| crystal | symmetry | system | functional | remark | result | measured |
|---|---|---|---|---|---|---|
| calcium metavanadate | #12 | - | r2SCAN+rVV10 | - | V/N 13.4 Å³ per atom | - |
| zirconium tetrabromide | #13 | - | HSE06+D3 | - | calculated Eg^dir 3.87 eV; theoretical density 4.34 g cm⁻³; energy relative to competing phases -166 meV atom⁻¹ | ZrBr4 (Pa-3): density = 3.98 g/cm³ |
| Heusler ScNi₂Ga | - | - | r2SCAN | - | theoretical density 7.18 g cm⁻³; energy relative to competing phases 26 meV atom⁻¹; cohesive energy (E_coh) 4.60 eV atom⁻¹; total density of states (TDOS) at EF 0.57 per eV per atom | - |
| lead sulfate | #88 | - | PBEsol | - | calculated Eg 3.88 eV | - |
| Li₅Pt₄ | #164 | - | PBEsol, from the Fermi surface | - | mean plasma frequency 6.39 eV | - |
| LiSmSe₂ | #156 | temperature: 300, carriers: holes, doping: 19 | derived from HSE06 and from r2SCAN's bands with HSE06's correction to the gap (with spin-orbit coupling) | 4f levels left out | calculated Eg^SOC 2.67 eV | - |
| BiAlTe | #166 | - | r2SCAN+rVV10 | - | theoretical density 5.87 g cm⁻³; energy relative to competing phases 50 meV atom⁻¹; cohesive energy (E_coh) 3.16 eV atom⁻¹ | - |
| (HF)₂(NF₃) | #8 | - | HSE06 | - | calculated Eg 9.23 eV | - |
| Ra₂AgAu | #38 | - | PBEsol with the coupling to phonons | - | γ 8.05 mJ/(mol K²) | - |
| Li₃YBi₂ | #164 | temperature: 300 | a constant relaxation time in r2SCAN with spin-orbit coupling | - | S (undoped, T = 300 K) -20 uV/K | - |
| BiCdO₃ | #146 | gap: HSE06, wavelength: 589, thickness: 500 | r2SCAN | - | calculated Kane energy at the minimum direct band gap 1.05 eV | - |
| SrAu₂Al₂ | #129 | - | r2SCAN | - | total magnetic moment per atom 0.00 μB per atom | - |
| TaOI₂F | #71 | - | r2SCAN+rVV10 | - | V/N 26.5 Å³ per atom | - |
| cubic cesium potassium antimonide | - | - | HSE06 | - | calculated Eg^dir 1.61 eV | band gap = 1.0 eV (cubic, AlCu2Mn type, p-type) |
| CsNi₂P₂ | #139 | - | r2SCAN | - | total magnetic moment per atom 0.00 μB per atom | - |
| Rb₄Hg₃Sn₃F₁₈ | #12 | - | r2SCAN+rVV10 with independent particles and HSE06's gap, at long wavelengths | - | independent-particle birefringence Δn in the long-wavelength limit 0.275; static refractive index in the independent-particle approximation 1.70 | - |
| K₃Ca₂Sb₃ | #108 | temperature: 300 | Boltzmann equation in PET-MAD, on a structure that the potential relaxed and DFT didn't | - | fractional contribution of the wave-like channel to κph at T = 300 K from the BTE using a machine-learning potential (MLP) 26 %; τ_4ph⁻¹/τ_tot⁻¹ for heat-carrying phonons at T = 300 K (machine-learned potential, Boltzmann equation) 12 %; thermal-conductivity-weighted median phonon mean free path at 300 K from the BTE with a machine-learning interatomic potential 13.0 nm | - |
| LiCa₂IO₆ | #14 | without spin polarization | r2SCAN | - | theoretical density 4.39 g cm⁻³; cohesive energy (E_coh) 4.42 eV atom⁻¹ | - |
| MgGa₂Te₄ | #121 | - | r2SCAN | - | theoretical density 4.94 g cm⁻³; energy relative to competing phases 20 meV atom⁻¹; cohesive energy (E_coh) 2.93 eV atom⁻¹ | - |
| Sb2O3 | Pnma | - | r2SCAN+rVV10 | - | theoretical density 5.61 g cm⁻³; cohesive energy (E_coh) 4.26 eV atom⁻¹ | Sb2O3 (phase not stated): density = 5.7 g/cm³ (powder, relative density of pigment), cohesive energy = 4.0547 eV per atom (0 K) |
| brannerite-type CdV2O6 | C2/m | - | DD-r2SCANH with spin-orbit coupling | - | excess of the smallest direct bandgap over the fundamental bandgap at the DD-r2SCANH level 0.06 eV | - |
| Li₆HgBi | #166 | wavelength: 555, thickness: 10 | PBEsol | - | minimum ħω_p over polarizations 4.76 eV; intermediate-to-maximum principal plasma frequency ratio 0.98; reflectivity R(λ = 555 nm) 40 %; plasmonic quality factor −ε1/ε2 at 555 nm 0.00; lightness in CIE L*a*b* colour space 68; CIE a* -14 | - |
| Ba6B14O27 | C2 | - | r2SCAN | - | V/N 13.8 Å³ per atom | - |
| Zr₅Si₃B | #193 | - | r2SCAN | - | theoretical density 5.80 g cm⁻³; energy relative to competing phases 79 meV atom⁻¹; cohesive energy (E_coh) 6.28 eV atom⁻¹; total density of states (TDOS) at EF 0.61 per eV per atom | - |
| Hf2BeZnB | Amm2 | - | r2SCAN | - | total magnetic moment per atom 0.00 μB per atom | - |
| lithium hypophosphite | #12 | - | r2SCAN+D4 | - | minimum splitting between the top two valence bands near the VBM 0.28 eV; lowest hole effective mass in any crystal direction 3.94 m_e; highest hole effective mass in any crystal direction 6.29 m_e; VB1–VB2 splitting at the VBM 0.55 eV; in-plane hole effective mass anisotropy (max/min) 1.6; lightest in-plane hole effective mass 3.94 m_e | - |
| Tl₂CoFeO₆ | #146 | - | r2SCAN+U | - | electron DOS mass 0.21 m_e; minimum energy separation to the next conduction band for states near the CBM 1.47 eV; electron effective mass in the lightest direction 0.33 m_e; electron effective mass in the heaviest direction 0.36 m_e; energy separation to the next conduction band at the CBM 1.55 eV; m*_DOS,h 3.68 m_e | - |
| Pt3HgIn2 | P6/mmm | - | r2SCAN+rVV10 | - | V/N 20.3 Å³ per atom | - |
| KReP₂ | #194 | - | an independent-particle absorption spectrum (r2SCAN+rVV10, shifted to G0W0's gap) | - | birefringence (λ = 1064 nm) 1.873; optical constant n at 1064 nm 4.33; calculated optical absorption edge minus bandgap 0.09 eV | - |
| LiCa₂Pt₂ | #71 | - | r2SCAN | - | resistivity ρ at 300 K 7.9 μΩ cm | - |
| Na₂ThP₂ | #164 | - | r2SCAN+rVV10 | - | min. optical phonon freq. (Γ point) 122 1/cm; highest Γ-point phonon frequency including LO–TO splitting 316 1/cm; mean polar phonon frequency 160 1/cm | - |
| tetragonal zircon bismuth vanadate | - | - | HSE06 | - | calculated Eg 3.70 eV | - |